triclinic C₉H₂₀ClO₃PV in P1̄; r²SCAN+rVV10; energy separation between the spin-up and spin-down valence band maxima 1.70 eV; opposite-spin CBM relative to the overall CBM 0.23 eV
orthorhombic TaCrB₂ in Amm2; r2SCAN; density of electronic states at ε_F 0.52 per eV per atom
monoclinic FeGaSbO₆ in C2/c; r²SCAN+U; elastic stiffness constant C11 329 GPa; elastic stiffness constant C12 149 GPa; elastic stiffness constant C13 126 GPa; elastic stiffness constant C22 358 GPa; elastic stiffness constant C23 126 GPa; elastic stiffness constant C33 232 GPa
tetragonal Ce₂BiSbTe₂ in P4̄m2; HSE06; calculated band gap 0.0 eV
monoclinic Tl₂Sr₃Br₈ in C2/m; r²SCAN+rVV10; effective mass of electrons 0.54 m₀
triclinic C₉H₁₆B₉CoP₂ in P1̄; r²SCAN+rVV10; calculated band gap 1.9 eV
C20H10F8N2 in P21; r²SCAN+rVV10; heat of formation -0.4 eV per atom
Eu3BiO7 in P-1; r2SCAN; Bi 6p orbital occupancy per atom 1.1; occupied Bi 6p band center relative to the valence band maximum -4.82 eV; O 2p orbital occupancy per atom 4.8; occupied O 2p band center relative to the valence band maximum -2.65 eV
CaIrBO5 in P-1, 193Ir Mössbauer spectrum; r2SCAN; ⟨δ⟩ relative to Ir metal -0.28 mm/s
RhSe in Cmcm; r²SCAN+rVV10; absorption cross section per unit volume of a small sphere in water from 400 to 700 nm 16 μm²/μm³; absorption cross section per unit volume of a small sphere in water from 700 to 1350 nm 11 μm²/μm³
orthorhombic Na₂BeH₄ in Pnma; r2SCAN; Bader volume averaged over Na sites 9.3 Å^3; Bader volume averaged over Be sites 2.1 Å^3; Bader volume averaged over H sites 13.0 Å^3
tetragonal Zn₅In₂Te₈ in I4̄m2; r²SCAN+rVV10; electric field gradient V_zz at In -6.97 ×10²¹ V/m²; asymmetry parameter of the electric field gradient at In 0.74; size of the In NMR quadrupolar coupling C_Q 130 MHz; highest zero-field quadrupole resonance frequency of the In nuclei 20.7 MHz